[r2SCAN on HSE06 geometries] zircon-type HfSiO₄, La-vacancy pair (La_Hf–V_O), charge 0, spin 1/2, about Cs symmetry, nucleus: O with 1 Si at 1.64 Å and 2 Hf at 2.11 to 2.32 Å, 3.29 Å from the atom with the most spin, mean of 2 alike (remark: this charge is never the stable one; in a test radical the isotropic part was over 25% off the all-electron value): isotropic part of the ¹⁷O hyperfine tensor = -5.69 MHz, anisotropic part b of the ¹⁷O hyperfine interaction (A∥ = a_iso + 2b) = -2.12 MHz
[r2SCAN ΔSCF] a-InGaZnO (In:Ga:Zn = 3:1:1), O atom (neighbours Zn at 1.89 Å (which has 4 O), In at 2.09 Å (5 O), In at 2.12 Å (5 O); 2.6 Å from the defect) at interstitial H (charge -1; as H on metal; nearest metals In at 1.9 Å, In at 2.0 Å, Zn at 2.7 Å, Ga at 2.9 Å and In at 3.4 Å) (remark: not checked against measurements; a learned potential made the glass; usually not the lowest form at this charge; without the cell's charged background, about 0.2 eV higher per unit of positive charge): EB(O 1s) − ⟨EB(O 1s, defect-free film)⟩ = -1.15 eV
[harmonic transition-state theory on RPBE//rev-vdW-DF2] RuCl₄* → RuCl₃* + Cl* on Ru(0001) precovered with 15.7 Zn/nm², supercell area of 1.02 nm² (remark: may be too fast, as any rise to the separated fragments isn't counted): base-10 logarithm of the forward reaction rate constant in s⁻¹ at 200 °C = 8.4, base-10 logarithm of the forward reaction rate constant in s⁻¹ at 300 °C = 9.3, base-10 logarithm of the forward reaction rate constant in s⁻¹ at 400 °C = 10.0, log10 of the reaction probability per gas-surface collision at 300 °C = 0.0
[binary-encounter-Bethe (BEB) theory on Hartree-Fock orbitals with an ωB97M-V threshold] gaseous Zr(NMe2)3(O2CH), name: tris(dimethylamido)(formato)zirconium (remark: not checked against measurements): electron collisional ionisation rate coefficient in a Maxwellian plasma with kT_e = 2 eV = 9.3e-16 m³/s, electron collisional ionisation rate coefficient in a Maxwellian plasma with kT_e = 3 eV = 6.3e-15 m³/s, electron collisional ionisation rate coefficient in a Maxwellian plasma with kT_e = 5 eV = 3.9e-14 m³/s, electron collisional ionisation rate coefficient in a Maxwellian plasma with kT_e = 10 eV = 2e-13 m³/s
[r2SCAN] Mn-doped Si₃Ge (P-4m2, 2.08% of Si sites substituted, 7.5×10²⁰ cm⁻³), ordered (non-random) alloy, ordered array of neutral dopants, site adjacent to 2 Si and 2 Ge atoms, undoped-host r2SCAN cell, site point group C2v, SOC off (remark: not checked against measurements; another form is close in energy, and other methods may prefer it; its carriers are neither clearly free nor bound; the valence band edge is ill-defined): theoretical VBM-referenced mean energy of the in-gap impurity band (IB) for majority spin = 0.27 eV, theoretical in-gap impurity band minimum above the VBM (majority spin) = 0.01 eV, theoretical majority-spin in-gap impurity band maximum above the valence band edge = 0.64 eV, fractional occupation of the majority-spin impurity band in the band gap = 33 %, Mn site-projected character of the majority-spin impurity band (IB) within the bandgap = 23 %, contribution from the neighbours of Mn to the impurity band in the band gap (majority spin) = 27 %
[transition-state theory on HSE06-D3(BJ)//r2SCAN+rVV10] hydroxylated α-cristobalite SiO₂(101) (single silanols, 4.9 OH/nm²), reaction O-SiH(NMe2)(OH)* + H2O → O-SiH(OH)2* + HNMe2 (co-reactant's ligand exchange; following O-H* + SiH(NMe2)3 → O-SiH(NMe2)2* + HNMe2 and then O-SiH(NMe2)2* + H2O → O-SiH(NMe2)(OH)* + HNMe2; the grafted Si is bonded to one O of the surface), cell area 1.63 nm² (remark: r2SCAN+rVV10 missed its lab check on barriers; a higher saddle may lie on the way; the products lie above the transition state): log10 reaction rate (s⁻¹ per free site, from the gas, 1 Torr, 100 °C) = -0.5, log10 reaction rate (s⁻¹ per free site, from the gas, 1 Torr, 200 °C) = -0.1, log10 reaction rate (s⁻¹ per free site, from the gas, 1 Torr, 300 °C) = 0.2, log10 reaction rate (s⁻¹ per free site, from the gas, 1 Torr, 400 °C) = 0.4, log10 k for the surface reaction of the adsorbed reactant (k in s⁻¹, 100 °C) = -0.4, log10 k for the surface reaction of the adsorbed reactant (k in s⁻¹, 200 °C) = 2.2
[RPBE on rescaled r2SCAN geometries] ZrSi₂ (No. 63), S bound to the Zr vacancy, S with 2 Si and 5 Zr neighbours, host Si off its lattice sites, vacancy formation included, μ_S from S₂ gas, μ_Zr from elemental Zr (remark: not checked against measurements): solution energy without ZPE correction = 3.90 eV, ZPE-corrected solution energy (ZPE from r2SCAN) = 3.92 eV
[r2SCAN ΔSCF on r2SCAN+rVV10 geometries] bare (010)-oriented β-Ga₂O₃ surface, F atom (in F4Mo; bonded to Mo; F-Mo 1.83 Å) of reacted MoF6 (split into F4Mo (on Ga and O) and 2 × F (on Ga)), coverage 0.73 × 10¹⁴ cm⁻² (remark: not checked against measurements; the surface is metastable, as it has a lower form; other products may be lower): initial-state term of ΔEB(F 1s) relative to F attached to Mo in MoF₆ gas = -0.46 eV